{"compound": "Ba1 Bi1 Rh1 Sb1", "space_group": "Cmcm, no. 63", "method": "r2SCAN+rVV10", "interband part of Im ε(ω) at a photon energy of 0.5 eV": 57, "interband part of Im ε(ω) at a photon energy of 0.75 eV": 40, "interband part of Im ε(ω) at a photon energy of 1 eV": 24, "interband part of Im ε(ω) at a photon energy of 1.25 eV": 19, "interband part of Im ε(ω) at a photon energy of 1.5 eV": 17, "interband part of Im ε(ω) at a photon energy of 2 eV": 14}
{"compound": "C6 Nb1 Ta2 Ti3", "space_group": "C2/m, no. 12", "method": "r2SCAN", "interband part of Im ε(ω) at a photon energy of 0.5 eV": 21, "interband part of Im ε(ω) at a photon energy of 0.75 eV": 9.5, "interband part of Im ε(ω) at a photon energy of 1 eV": 7.2, "interband part of Im ε(ω) at a photon energy of 1.25 eV": 7.0, "interband part of Im ε(ω) at a photon energy of 1.5 eV": 7.5, "interband part of Im ε(ω) at a photon energy of 2 eV": 7.1}
{"compound": "Y2Ni4ZnSi3", "space_group": "P-4m2", "method": "r2SCAN", "interband part of Im ε(ω) at a photon energy of 3 eV": 9.0, "interband part of Im ε(ω) at a photon energy of 5 eV": 7.3}
{"compound": "Ca1 Pt1 Y1", "space_group": "Pnma, no. 62", "method": "r2SCAN", "interband part of Im ε(ω) at a photon energy of 3 eV": 5.0, "interband part of Im ε(ω) at a photon energy of 5 eV": 8.8}
{"compound": "niobium hemicarbide (Nb2C)", "space_group": "P-3m1, no. 164", "method": "r2SCAN", "interband part of Im ε(ω) at a photon energy of 3 eV": 17, "interband part of Im ε(ω) at a photon energy of 5 eV": 12}
{"compound": "Ag2 Au3 Mg1", "space_group": "Cmmm, no. 65", "method": "r2SCAN", "interband part of Im ε(ω) at a photon energy of 0.5 eV": 96, "interband part of Im ε(ω) at a photon energy of 0.75 eV": 35, "interband part of Im ε(ω) at a photon energy of 1 eV": 14, "interband part of Im ε(ω) at a photon energy of 1.25 eV": 8.6, "interband part of Im ε(ω) at a photon energy of 1.5 eV": 8.0, "interband part of Im ε(ω) at a photon energy of 2 eV": 6.3}
{"compound": "Al4 Au1 Pd1", "space_group": "P4/mmm, no. 123", "method": "r2SCAN", "interband part of Im ε(ω) at a photon energy of 3 eV": 8.2, "interband part of Im ε(ω) at a photon energy of 5 eV": 5.5}
{"compound": "Au2 Mg3 Pd2", "space_group": "C2/m, no. 12", "method": "r2SCAN", "interband part of Im ε(ω) at a photon energy of 3 eV": 8.8, "interband part of Im ε(ω) at a photon energy of 5 eV": 4.5}
{"compound": "Cu2 Mg1 Y3", "space_group": "P4/mmm, no. 123", "method": "r2SCAN", "interband part of Im ε(ω) at a photon energy of 0.5 eV": 65, "interband part of Im ε(ω) at a photon energy of 0.75 eV": 42, "interband part of Im ε(ω) at a photon energy of 1 eV": 29, "interband part of Im ε(ω) at a photon energy of 1.25 eV": 20, "interband part of Im ε(ω) at a photon energy of 1.5 eV": 17, "interband part of Im ε(ω) at a photon energy of 2 eV": 11}
{"compound": "Al4 La2 Ni1 Pt3", "space_group": "P-4m2, no. 115", "method": "r2SCAN", "interband part of Im ε(ω) at a photon energy of 0.5 eV": 74, "interband part of Im ε(ω) at a photon energy of 0.75 eV": 50, "interband part of Im ε(ω) at a photon energy of 1 eV": 36, "interband part of Im ε(ω) at a photon energy of 1.25 eV": 19, "interband part of Im ε(ω) at a photon energy of 1.5 eV": 19, "interband part of Im ε(ω) at a photon energy of 2 eV": 14}
{"compound": "B1 La1 Pt1 Rh2", "space_group": "P4/mmm, no. 123", "method": "r2SCAN", "interband part of Im ε(ω) at a photon energy of 3 eV": 16, "interband part of Im ε(ω) at a photon energy of 5 eV": 11}
{"compound": "CaCu5-type NdIr5", "method": "r2SCAN", "interband part of Im ε(ω) at a photon energy of 0.5 eV": 147, "interband part of Im ε(ω) at a photon energy of 0.75 eV": 88, "interband part of Im ε(ω) at a photon energy of 1 eV": 55, "interband part of Im ε(ω) at a photon energy of 1.25 eV": 47, "interband part of Im ε(ω) at a photon energy of 1.5 eV": 35, "interband part of Im ε(ω) at a photon energy of 2 eV": 21}
{"compound": "Sr3Ir4Sn4", "space_group": "I-43m", "method": "r2SCAN", "interband part of Im ε(ω) at a photon energy of 0.5 eV": 65, "interband part of Im ε(ω) at a photon energy of 0.75 eV": 20, "interband part of Im ε(ω) at a photon energy of 1 eV": 9.9, "interband part of Im ε(ω) at a photon energy of 1.25 eV": 18, "interband part of Im ε(ω) at a photon energy of 1.5 eV": 18, "interband part of Im ε(ω) at a photon energy of 2 eV": 13}
{"compound": "Au3 Ru1 Sc4", "space_group": "P4/mmm, no. 123", "method": "r2SCAN", "interband part of Im ε(ω) at a photon energy of 3 eV": 9.0, "interband part of Im ε(ω) at a photon energy of 5 eV": 8.8}
{"compound": "CaAgZnGe2", "space_group": "I-4m2", "method": "r2SCAN", "interband part of Im ε(ω) at a photon energy of 0.5 eV": 8.9, "interband part of Im ε(ω) at a photon energy of 0.75 eV": 8.9, "interband part of Im ε(ω) at a photon energy of 1 eV": 9.0, "interband part of Im ε(ω) at a photon energy of 1.25 eV": 13, "interband part of Im ε(ω) at a photon energy of 1.5 eV": 24, "interband part of Im ε(ω) at a photon energy of 2 eV": 16}
{"compound": "GdNiAl2", "space_group": "Cmcm", "method": "r2SCAN", "interband part of Im ε(ω) at a photon energy of 0.5 eV": 37, "interband part of Im ε(ω) at a photon energy of 0.75 eV": 25, "interband part of Im ε(ω) at a photon energy of 1 eV": 29, "interband part of Im ε(ω) at a photon energy of 1.25 eV": 28, "interband part of Im ε(ω) at a photon energy of 1.5 eV": 25, "interband part of Im ε(ω) at a photon energy of 2 eV": 19}